Relaxed structures from a DFT study of Ag at the coincidence interface of Cu(111) with Mo(110)

They can include metastable forms and reference structures, such as a clean host or a free molecule. Learned potentials proposed many of the starting structures, and made any amorphous part.

A periodic cell (AgCu119Mo64), relaxed in r2SCAN with the first 36 atoms held:
184
Lattice="0 8.7579 0 -12.641 0 0 0 0.8356 21.565" pbc="T T T"
Mo -6.315 2.21 18.606
Mo -3.156 2.21 18.606
Mo -12.635 2.297 18.583
Mo -9.477 2.297 18.583
Mo -7.895 4.444 18.608
Mo -4.735 4.381 18.596
Mo -1.576 4.444 18.608
Mo -11.056 4.502 18.569
Mo -6.315 6.589 18.606
Mo -3.156 6.589 18.606
Mo -12.635 6.676 18.583
Mo -9.477 6.676 18.583
Mo -7.895 8.823 18.608
Mo -4.735 8.76 18.596
Mo -1.576 8.823 18.608
Mo -11.056 8.881 18.569
Cu -12.337 0.943 20.82
Cu -9.775 0.943 20.82
Cu -4.735 1.408 20.832
Cu -11.056 3.079 20.787
Cu -12.337 5.322 20.82
Cu -9.775 5.322 20.82
Cu -4.735 5.787 20.832
Cu -11.056 7.458 20.787
Cu -7.267 1.236 20.907
Cu -2.204 1.236 20.907
Cu -8.517 3.266 20.888
Cu -0.954 3.266 20.888
Cu -6.01 3.55 20.863
Cu -3.46 3.55 20.863
Cu -7.267 5.615 20.907
Cu -2.204 5.615 20.907
Cu -8.517 7.645 20.888
Cu -0.954 7.645 20.888
Cu -6.01 7.929 20.863
Cu -3.46 7.929 20.863
Cu -12.324 1.748 1.343
Cu -9.784 1.748 1.345
Cu -11.054 3.925 1.325
Cu -12.324 6.129 1.342
Cu -9.784 6.129 1.344
Cu -11.054 8.303 1.327
Cu -7.238 1.848 1.397
Cu -2.23 1.848 1.397
Cu -4.734 1.898 1.384
Cu -8.51 3.985 1.372
Cu -0.957 3.985 1.371
Cu -5.981 4.076 1.394
Cu -3.487 4.075 1.394
Cu -7.237 6.228 1.401
Cu -2.231 6.227 1.401
Cu -4.734 6.275 1.386
Cu -8.508 8.362 1.377
Cu -0.959 8.362 1.375
Cu -5.981 8.453 1.396
Cu -3.488 8.453 1.396
Cu -11.053 1.066 3.398
Cu -8.519 1.091 3.428
Cu -0.945 1.089 3.429
Cu -12.315 3.263 3.401
Cu -9.79 3.264 3.401
Cu -7.26 3.305 3.441
Cu -2.204 3.305 3.442
Cu -11.053 5.447 3.396
Cu -8.523 5.473 3.425
Cu -0.942 5.472 3.426
Cu -12.318 7.642 3.405
Cu -9.788 7.643 3.405
Cu -5.99 1.122 3.46
Cu -3.473 1.122 3.46
Cu -4.731 3.318 3.461
Cu -5.989 5.499 3.468
Cu -3.474 5.499 3.469
Cu -7.251 7.679 3.456
Cu -4.731 7.687 3.464
Cu -2.213 7.679 3.458
Cu -12.302 0.352 5.472
Cu -9.792 0.352 5.473
Cu -7.26 0.383 5.517
Cu -4.726 0.376 5.507
Cu -2.193 0.385 5.517
Cu -11.048 2.54 5.465
Cu -8.538 2.555 5.482
Cu -6.021 2.603 5.492
Cu -3.43 2.604 5.492
Cu -0.915 2.557 5.482
Cu -12.301 4.733 5.469
Cu -9.794 4.733 5.469
Cu -7.271 4.768 5.509
Cu -4.726 4.778 5.545
Cu -2.182 4.77 5.508
Cu -11.048 6.918 5.469
Cu -8.532 6.936 5.487
Cu -0.921 6.937 5.487
Cu -5.994 6.956 5.534
Cu -3.458 6.957 5.534
Cu -12.276 1.782 7.546
Cu -9.812 1.781 7.545
Cu -8.553 4.011 7.543
Cu -0.895 4.012 7.544
Cu -12.284 6.159 7.549
Cu -9.804 6.159 7.547
Cu -8.557 8.384 7.549
Cu -7.328 1.864 7.572
Ag -4.724 1.93 7.64
Cu -2.12 1.864 7.575
Cu -11.044 3.96 7.554
Cu -6.027 4.164 7.601
Cu -3.422 4.165 7.604
Cu -7.293 6.258 7.572
Cu -4.724 6.31 7.619
Cu -2.156 6.259 7.574
Cu -11.044 8.334 7.559
Cu -6.028 8.431 7.597
Cu -3.421 8.431 7.599
Cu -0.89 8.385 7.551
Cu -8.535 1.072 9.611
Cu -0.909 1.072 9.614
Cu -9.771 3.143 9.649
Cu -7.262 3.425 9.622
Cu -2.183 3.426 9.622
Cu -8.514 5.452 9.61
Cu -0.932 5.452 9.613
Cu -7.273 7.806 9.641
Cu -2.171 7.808 9.643
Cu -11.043 0.9 9.685
Cu -12.317 3.143 9.651
Cu -11.044 5.281 9.684
Cu -6.007 5.76 9.698
Cu -3.436 5.762 9.698
Cu -12.315 7.514 9.658
Cu -9.772 7.514 9.655
Cu -4.721 8.001 9.728
Cu -6.049 1.356 9.766
Cu -3.393 1.358 9.767
Cu -4.721 3.641 9.762
Mo -7.885 2.238 11.908
Mo -1.562 2.242 11.909
Mo -11.043 2.297 11.918
Mo -6.308 4.389 11.935
Mo -3.141 4.392 11.935
Mo -12.623 4.471 11.912
Mo -9.464 4.468 11.91
Mo -7.887 6.614 11.914
Mo -1.56 6.618 11.915
Mo -11.043 6.675 11.922
Mo -12.623 8.849 11.916
Mo -9.463 8.847 11.914
Mo -4.725 2.187 11.962
Mo -4.725 6.562 11.95
Mo -6.304 8.756 11.954
Mo -3.146 8.758 11.955
Mo -6.311 2.221 14.15
Mo -12.63 2.268 14.131
Mo -9.469 2.267 14.132
Mo -7.89 4.431 14.139
Mo -1.569 4.432 14.139
Mo -11.05 4.466 14.131
Mo -12.63 6.645 14.133
Mo -9.469 6.644 14.134
Mo -11.05 8.846 14.131
Mo -7.891 8.811 14.141
Mo -1.568 8.812 14.141
Mo -3.147 2.221 14.15
Mo -4.729 4.401 14.154
Mo -6.31 6.595 14.153
Mo -3.148 6.595 14.154
Mo -4.729 8.776 14.16
Mo -7.891 2.249 16.382
Mo -4.73 2.215 16.389
Mo -11.051 2.283 16.366
Mo -1.569 2.25 16.382
Mo -6.312 4.413 16.388
Mo -3.149 4.414 16.389
Mo -12.632 4.463 16.372
Mo -9.47 4.462 16.372
Mo -7.891 6.627 16.382
Mo -4.73 6.592 16.39
Mo -1.57 6.628 16.383
Mo -11.051 6.662 16.366
Mo -12.632 8.842 16.372
Mo -9.47 8.841 16.372
Mo -6.312 8.793 16.388
Mo -3.149 8.794 16.389

A periodic cell (AgCu119Mo64), relaxed in r2SCAN with the first 36 atoms held:
184
Lattice="0 8.7579 0 -12.641 0 0 0 0.8356 21.565" pbc="T T T"
Mo -6.315 2.21 18.606
Mo -3.156 2.21 18.606
Mo -12.635 2.297 18.583
Mo -9.477 2.297 18.583
Mo -7.895 4.444 18.608
Mo -4.735 4.381 18.596
Mo -1.576 4.444 18.608
Mo -11.056 4.502 18.569
Mo -6.315 6.589 18.606
Mo -3.156 6.589 18.606
Mo -12.635 6.676 18.583
Mo -9.477 6.676 18.583
Mo -7.895 8.823 18.608
Mo -4.735 8.76 18.596
Mo -1.576 8.823 18.608
Mo -11.056 8.881 18.569
Cu -12.337 0.943 20.82
Cu -9.775 0.943 20.82
Cu -4.735 1.408 20.832
Cu -11.056 3.079 20.787
Cu -12.337 5.322 20.82
Cu -9.775 5.322 20.82
Cu -4.735 5.787 20.832
Cu -11.056 7.458 20.787
Cu -7.267 1.236 20.907
Cu -2.204 1.236 20.907
Cu -8.517 3.266 20.888
Cu -0.954 3.266 20.888
Cu -6.01 3.55 20.863
Cu -3.46 3.55 20.863
Cu -7.267 5.615 20.907
Cu -2.204 5.615 20.907
Cu -8.517 7.645 20.888
Cu -0.954 7.645 20.888
Cu -6.01 7.929 20.863
Cu -3.46 7.929 20.863
Cu -12.33 1.748 1.343
Cu -9.79 1.747 1.346
Cu -11.06 3.922 1.328
Cu -12.33 6.128 1.341
Cu -9.792 6.128 1.341
Cu -11.061 8.303 1.326
Cu -7.244 1.845 1.398
Cu -2.238 1.848 1.4
Cu -4.741 1.896 1.385
Cu -8.516 3.981 1.373
Cu -0.965 3.982 1.375
Cu -5.987 4.073 1.394
Cu -3.493 4.074 1.394
Cu -7.244 6.226 1.397
Cu -2.235 6.229 1.395
Cu -4.74 6.277 1.383
Cu -8.515 8.361 1.377
Cu -0.965 8.363 1.373
Cu -5.988 8.45 1.396
Cu -3.495 8.454 1.398
Cu -11.067 1.065 3.398
Cu -8.532 1.087 3.43
Cu -0.957 1.091 3.428
Cu -12.331 3.261 3.406
Cu -9.801 3.259 3.406
Cu -7.266 3.296 3.444
Cu -11.069 5.444 3.394
Cu -8.541 5.471 3.414
Cu -0.955 5.47 3.425
Cu -12.331 7.642 3.403
Cu -9.805 7.642 3.402
Cu -6.001 1.112 3.46
Cu -3.488 1.123 3.472
Cu -4.742 3.314 3.462
Cu -2.225 3.3 3.456
Cu -6 5.502 3.458
Cu -3.478 5.507 3.455
Cu -7.265 7.673 3.454
Cu -4.743 7.691 3.471
Cu -2.222 7.682 3.453
Cu -12.325 0.351 5.473
Cu -9.816 0.351 5.471
Cu -7.281 0.369 5.513
Cu -4.741 0.391 5.539
Cu -2.207 0.387 5.513
Cu -11.07 2.535 5.47
Cu -8.547 2.55 5.491
Cu -6.011 2.555 5.497
Cu -3.48 2.589 5.538
Cu -0.943 2.553 5.488
Cu -12.325 4.73 5.47
Cu -9.822 4.729 5.466
Cu -7.309 4.774 5.47
Cu -4.713 4.797 5.496
Cu -2.2 4.764 5.508
Cu -11.072 6.916 5.466
Cu -8.559 6.936 5.482
Cu -0.942 6.934 5.485
Cu -6.008 6.958 5.538
Cu -3.468 6.971 5.53
Cu -9.844 1.778 7.547
Cu -8.627 4 7.549
Cu -0.923 3.998 7.548
Cu -9.838 6.163 7.54
Cu -8.59 8.399 7.548
Cu -0.927 8.377 7.55
Cu -12.321 1.773 7.554
Cu -7.328 1.828 7.572
Cu -4.716 1.867 7.609
Cu -2.189 1.86 7.573
Cu -11.091 3.955 7.555
Ag -6.021 4.103 7.62
Cu -3.422 4.094 7.602
Cu -12.32 6.156 7.55
Cu -2.191 6.245 7.568
Cu -7.327 6.314 7.57
Cu -4.718 6.358 7.622
Cu -11.081 8.332 7.558
Cu -6.019 8.484 7.603
Cu -3.456 8.478 7.6
Cu -0.968 1.047 9.62
Cu -8.559 1.098 9.618
Cu -9.828 3.148 9.645
Cu -2.204 3.395 9.632
Cu -0.967 5.431 9.615
Cu -8.543 5.478 9.594
Cu -9.802 7.529 9.645
Cu -7.299 7.84 9.635
Cu -2.216 7.774 9.626
Cu -11.08 0.896 9.687
Cu -3.465 1.35 9.696
Cu -6.03 1.387 9.699
Cu -12.354 3.122 9.665
Cu -7.349 3.421 9.703
Cu -11.075 5.283 9.68
Cu -3.47 5.727 9.685
Cu -6.032 5.79 9.738
Cu -12.352 7.502 9.665
Cu -4.745 7.995 9.729
Cu -4.718 3.605 9.794
Mo -7.88 2.221 11.934
Mo -1.554 2.247 11.914
Mo -11.036 2.296 11.924
Mo -6.292 4.387 11.95
Mo -3.129 4.399 11.938
Mo -12.612 4.476 11.914
Mo -9.45 4.465 11.903
Mo -7.875 6.611 11.907
Mo -1.552 6.626 11.911
Mo -11.033 6.674 11.92
Mo -9.457 8.84 11.913
Mo -6.293 8.763 11.937
Mo -3.132 8.773 11.936
Mo -12.615 8.854 11.916
Mo -4.717 2.177 11.963
Mo -4.708 6.568 11.953
Mo -12.625 2.269 14.133
Mo -9.464 2.265 14.135
Mo -7.883 4.432 14.14
Mo -1.562 4.437 14.139
Mo -11.043 4.467 14.13
Mo -12.624 6.648 14.133
Mo -9.462 6.642 14.131
Mo -6.304 6.599 14.149
Mo -11.044 8.844 14.133
Mo -7.883 8.805 14.143
Mo -1.563 8.814 14.139
Mo -6.305 2.216 14.155
Mo -3.141 2.222 14.151
Mo -4.722 4.401 14.155
Mo -3.141 6.602 14.15
Mo -4.723 8.777 14.158
Mo -7.887 2.248 16.382
Mo -4.726 2.215 16.389
Mo -11.047 2.283 16.366
Mo -1.566 2.251 16.382
Mo -6.308 4.414 16.387
Mo -3.145 4.416 16.388
Mo -12.628 4.464 16.372
Mo -9.466 4.462 16.372
Mo -7.887 6.626 16.383
Mo -4.726 6.593 16.389
Mo -1.566 6.63 16.382
Mo -11.047 6.662 16.367
Mo -12.628 8.843 16.372
Mo -9.466 8.84 16.372
Mo -6.308 8.792 16.389
Mo -3.145 8.795 16.389

A periodic cell (AgCu119Mo64), relaxed in r2SCAN with the first 36 atoms held:
184
Lattice="0 8.7579 0 -12.641 0 0 0 0.8356 21.565" pbc="T T T"
Mo -6.315 2.21 18.606
Mo -3.156 2.21 18.606
Mo -12.635 2.297 18.583
Mo -9.477 2.297 18.583
Mo -7.895 4.444 18.608
Mo -4.735 4.381 18.596
Mo -1.576 4.444 18.608
Mo -11.056 4.502 18.569
Mo -6.315 6.589 18.606
Mo -3.156 6.589 18.606
Mo -12.635 6.676 18.583
Mo -9.477 6.676 18.583
Mo -7.895 8.823 18.608
Mo -4.735 8.76 18.596
Mo -1.576 8.823 18.608
Mo -11.056 8.881 18.569
Cu -12.337 0.943 20.82
Cu -9.775 0.943 20.82
Cu -4.735 1.408 20.832
Cu -11.056 3.079 20.787
Cu -12.337 5.322 20.82
Cu -9.775 5.322 20.82
Cu -4.735 5.787 20.832
Cu -11.056 7.458 20.787
Cu -7.267 1.236 20.907
Cu -2.204 1.236 20.907
Cu -8.517 3.266 20.888
Cu -0.954 3.266 20.888
Cu -6.01 3.55 20.863
Cu -3.46 3.55 20.863
Cu -7.267 5.615 20.907
Cu -2.204 5.615 20.907
Cu -8.517 7.645 20.888
Cu -0.954 7.645 20.888
Cu -6.01 7.929 20.863
Cu -3.46 7.929 20.863
Cu -12.325 1.734 1.338
Cu -9.783 1.734 1.34
Cu -11.054 3.907 1.322
Cu -12.325 6.112 1.341
Cu -9.784 6.112 1.342
Cu -11.054 8.286 1.322
Cu -7.236 1.838 1.398
Cu -2.233 1.838 1.398
Cu -4.735 1.889 1.388
Cu -8.508 3.971 1.374
Cu -0.96 3.971 1.372
Cu -5.981 4.067 1.396
Cu -3.489 4.067 1.396
Cu -7.238 6.217 1.401
Cu -2.231 6.217 1.401
Cu -4.735 6.269 1.387
Cu -8.508 8.349 1.373
Cu -0.96 8.349 1.372
Cu -5.981 8.444 1.4
Cu -3.488 8.444 1.4
Cu -11.054 1.04 3.387
Cu -8.519 1.069 3.419
Cu -0.947 1.068 3.42
Cu -12.319 3.237 3.398
Cu -9.788 3.238 3.397
Cu -7.25 3.286 3.447
Cu -2.215 3.285 3.448
Cu -11.054 5.413 3.391
Cu -8.523 5.448 3.428
Cu -0.944 5.447 3.429
Cu -12.319 7.614 3.398
Cu -9.789 7.615 3.397
Cu -5.99 1.108 3.47
Cu -3.475 1.108 3.47
Cu -4.732 3.304 3.468
Cu -5.99 5.489 3.467
Cu -3.475 5.489 3.467
Cu -7.255 7.661 3.456
Cu -4.732 7.681 3.473
Cu -2.21 7.66 3.457
Cu -11.049 6.861 5.448
Cu -12.309 0.316 5.454
Cu -9.789 0.316 5.453
Cu -7.264 0.357 5.513
Cu -4.727 0.386 5.54
Cu -2.191 0.358 5.513
Cu -11.049 2.503 5.455
Cu -8.521 2.527 5.469
Cu -0.936 2.528 5.469
Cu -5.991 2.571 5.526
Cu -3.464 2.572 5.526
Cu -12.306 4.69 5.473
Cu -9.792 4.69 5.473
Cu -7.26 4.741 5.508
Cu -2.195 4.742 5.508
Cu -4.727 4.769 5.534
Cu -8.534 6.901 5.491
Cu -5.995 6.948 5.533
Cu -3.46 6.949 5.532
Cu -0.922 6.902 5.491
Cu -12.323 1.756 7.502
Cu -9.771 1.756 7.5
Cu -8.53 3.968 7.537
Cu -0.924 3.968 7.539
Cu -11.047 8.25 7.479
Cu -7.259 1.838 7.553
Cu -2.195 1.837 7.555
Cu -4.727 1.905 7.597
Cu -11.047 3.908 7.569
Cu -5.993 4.079 7.585
Cu -3.462 4.078 7.586
Cu -12.298 6.102 7.558
Cu -9.796 6.102 7.555
Cu -7.271 6.218 7.564
Cu -2.182 6.217 7.566
Cu -4.727 6.283 7.602
Cu -8.548 8.347 7.553
Cu -0.904 8.346 7.555
Cu -5.997 8.453 7.59
Cu -3.457 8.452 7.591
Ag -11.047 0.853 9.636
Cu -8.433 1.04 9.61
Cu -1.02 1.035 9.614
Cu -7.22 3.362 9.614
Cu -2.232 3.357 9.614
Cu -8.47 5.382 9.612
Cu -0.983 5.378 9.617
Cu -7.235 7.743 9.618
Cu -2.217 7.738 9.619
Cu -5.973 1.308 9.676
Cu -3.478 1.305 9.673
Cu -12.373 3.129 9.659
Cu -9.721 3.132 9.655
Cu -4.725 3.556 9.71
Cu -11.046 5.234 9.7
Cu -5.985 5.69 9.678
Cu -3.466 5.687 9.675
Cu -12.373 7.41 9.685
Cu -9.72 7.412 9.68
Cu -4.725 7.926 9.71
Mo -7.886 2.239 11.908
Mo -4.723 2.186 11.944
Mo -1.557 2.244 11.911
Mo -6.306 4.388 11.928
Mo -3.14 4.391 11.928
Mo -12.618 4.478 11.92
Mo -9.465 4.474 11.917
Mo -7.883 6.615 11.907
Mo -4.723 6.561 11.945
Mo -1.56 6.621 11.91
Mo -11.041 6.678 11.934
Mo -9.443 8.838 11.938
Mo -6.303 8.767 11.927
Mo -3.143 8.771 11.928
Mo 0.001 8.842 11.941
Mo -11.041 2.325 11.959
Mo -6.309 2.222 14.143
Mo -3.148 2.223 14.144
Mo -12.629 2.273 14.137
Mo -9.468 2.272 14.138
Mo -7.887 4.436 14.139
Mo -4.728 4.402 14.149
Mo -1.569 4.437 14.139
Mo -11.049 4.475 14.145
Mo -12.631 6.647 14.141
Mo -9.467 6.646 14.141
Mo -6.308 6.601 14.144
Mo -3.148 6.602 14.145
Mo -11.049 8.847 14.14
Mo -7.886 8.814 14.139
Mo -4.728 8.78 14.148
Mo -1.57 8.815 14.139
Mo -7.888 2.25 16.381
Mo -4.729 2.216 16.386
Mo -11.05 2.285 16.37
Mo -1.571 2.252 16.382
Mo -6.31 4.416 16.385
Mo -3.149 4.417 16.386
Mo -12.633 4.465 16.375
Mo -9.467 4.464 16.375
Mo -7.888 6.63 16.382
Mo -4.729 6.595 16.386
Mo -1.571 6.631 16.382
Mo -11.05 6.665 16.372
Mo -12.632 8.845 16.373
Mo -9.468 8.844 16.373
Mo -6.31 8.795 16.385
Mo -3.149 8.796 16.386

A periodic cell (AgCu119Mo64), relaxed in r2SCAN with the first 36 atoms held:
184
Lattice="0 8.7579 0 -12.641 0 0 0 0.8356 21.565" pbc="T T T"
Mo -6.315 2.21 18.606
Mo -3.156 2.21 18.606
Mo -12.635 2.297 18.583
Mo -9.477 2.297 18.583
Mo -7.895 4.444 18.608
Mo -4.735 4.381 18.596
Mo -1.576 4.444 18.608
Mo -11.056 4.502 18.569
Mo -6.315 6.589 18.606
Mo -3.156 6.589 18.606
Mo -12.635 6.676 18.583
Mo -9.477 6.676 18.583
Mo -7.895 8.823 18.608
Mo -4.735 8.76 18.596
Mo -1.576 8.823 18.608
Mo -11.056 8.881 18.569
Cu -12.337 0.943 20.82
Cu -9.775 0.943 20.82
Cu -4.735 1.408 20.832
Cu -11.056 3.079 20.787
Cu -12.337 5.322 20.82
Cu -9.775 5.322 20.82
Cu -4.735 5.787 20.832
Cu -11.056 7.458 20.787
Cu -7.267 1.236 20.907
Cu -2.204 1.236 20.907
Cu -8.517 3.266 20.888
Cu -0.954 3.266 20.888
Cu -6.01 3.55 20.863
Cu -3.46 3.55 20.863
Cu -7.267 5.615 20.907
Cu -2.204 5.615 20.907
Cu -8.517 7.645 20.888
Cu -0.954 7.645 20.888
Cu -6.01 7.929 20.863
Cu -3.46 7.929 20.863
Cu -12.324 1.733 1.339
Cu -9.784 1.733 1.341
Cu -11.054 3.908 1.321
Cu -12.325 6.114 1.337
Cu -9.783 6.114 1.339
Cu -11.054 8.285 1.323
Cu -7.238 1.839 1.402
Cu -2.23 1.839 1.402
Cu -4.735 1.892 1.389
Cu -8.507 3.971 1.371
Cu -0.961 3.971 1.37
Cu -5.981 4.067 1.399
Cu -3.488 4.067 1.399
Cu -7.234 6.221 1.395
Cu -2.234 6.221 1.395
Cu -4.735 6.272 1.385
Cu -8.509 8.351 1.376
Cu -5.981 8.449 1.397
Cu -3.489 8.448 1.397
Cu -0.959 8.351 1.375
Cu -11.054 1.03 3.386
Cu -8.523 1.071 3.43
Cu -0.942 1.069 3.431
Cu -12.32 3.237 3.393
Cu -9.787 3.238 3.392
Cu -11.053 5.422 3.384
Cu -8.512 5.455 3.411
Cu -0.954 5.453 3.412
Cu -12.318 7.613 3.404
Cu -9.789 7.614 3.403
Cu -5.99 1.113 3.469
Cu -3.474 1.113 3.47
Cu -7.254 3.285 3.455
Cu -4.732 3.306 3.474
Cu -2.211 3.284 3.456
Cu -5.986 5.493 3.464
Cu -3.478 5.493 3.465
Cu -7.25 7.668 3.451
Cu -4.732 7.688 3.469
Cu -2.215 7.667 3.452
Cu -11.049 2.47 5.425
Cu -12.331 4.714 5.429
Cu -9.765 4.713 5.429
Cu -12.307 0.307 5.474
Cu -9.789 0.307 5.474
Cu -7.259 0.364 5.513
Cu -4.726 0.393 5.539
Cu -2.195 0.366 5.512
Cu -8.532 2.525 5.493
Cu -0.922 2.527 5.492
Cu -5.992 2.572 5.535
Cu -3.461 2.573 5.535
Cu -7.248 4.744 5.502
Cu -2.206 4.745 5.501
Cu -4.726 4.772 5.536
Cu -11.048 6.878 5.474
Cu -8.517 6.907 5.479
Cu -0.938 6.909 5.479
Cu -5.988 6.954 5.53
Cu -3.465 6.956 5.53
Cu -8.472 3.98 7.54
Cu -0.98 3.981 7.54
Cu -9.763 6.171 7.549
Cu -8.521 8.343 7.548
Cu -0.929 8.344 7.549
Cu -12.325 1.693 7.564
Cu -9.766 1.692 7.563
Cu -7.258 1.833 7.569
Cu -2.192 1.833 7.572
Cu -4.725 1.899 7.608
Ag -11.046 3.921 7.581
Cu -5.979 4.075 7.592
Cu -3.472 4.074 7.593
Cu -12.329 6.172 7.55
Cu -7.253 6.217 7.564
Cu -2.198 6.218 7.565
Cu -4.726 6.283 7.607
Cu -11.045 8.298 7.573
Cu -5.989 8.454 7.593
Cu -3.462 8.454 7.594
Cu -8.479 1.014 9.62
Cu -0.968 1.012 9.624
Cu -7.231 3.376 9.625
Cu -2.215 3.374 9.625
Cu -8.5 5.406 9.611
Cu -0.948 5.404 9.614
Cu -7.238 7.742 9.621
Cu -2.209 7.741 9.621
Cu -11.045 0.871 9.7
Cu -5.987 1.314 9.684
Cu -3.459 1.314 9.683
Cu -12.367 3.074 9.721
Cu -9.722 3.076 9.718
Cu -4.722 3.557 9.72
Cu -5.989 5.691 9.683
Cu -3.456 5.69 9.682
Cu -12.332 7.484 9.675
Cu -9.757 7.486 9.672
Cu -4.722 7.935 9.715
Cu -11.044 5.26 9.77
Mo -7.885 2.239 11.91
Mo -4.724 2.18 11.947
Mo -1.561 2.243 11.912
Mo -11.042 2.297 11.94
Mo -6.305 4.386 11.933
Mo -3.142 4.389 11.934
Mo -12.625 4.477 11.932
Mo -9.459 4.474 11.93
Mo -7.887 6.616 11.908
Mo -4.724 6.561 11.944
Mo -1.557 6.62 11.911
Mo -11.042 6.689 11.942
Mo -6.306 8.764 11.929
Mo -3.14 8.767 11.93
Mo -12.619 8.856 11.922
Mo -9.465 8.852 11.919
Mo -6.309 2.22 14.146
Mo -3.148 2.221 14.147
Mo -12.632 2.27 14.139
Mo -9.467 2.269 14.14
Mo -7.887 4.435 14.141
Mo -1.57 4.436 14.141
Mo -11.049 4.47 14.141
Mo -6.309 6.6 14.145
Mo -3.148 6.601 14.146
Mo -12.631 6.651 14.14
Mo -9.466 6.651 14.141
Mo -11.049 8.85 14.142
Mo -7.888 8.814 14.139
Mo -4.729 8.779 14.15
Mo -1.569 8.815 14.138
Mo -4.729 4.401 14.15
Mo -7.889 2.25 16.382
Mo -4.73 2.216 16.387
Mo -11.05 2.285 16.371
Mo -1.571 2.251 16.383
Mo -6.31 4.415 16.386
Mo -3.149 4.416 16.387
Mo -12.632 4.465 16.374
Mo -9.468 4.464 16.375
Mo -7.889 6.629 16.382
Mo -4.73 6.595 16.387
Mo -1.571 6.631 16.383
Mo -11.05 6.664 16.371
Mo -12.633 8.844 16.375
Mo -9.468 8.843 16.375
Mo -6.31 8.794 16.386
Mo -3.149 8.795 16.387
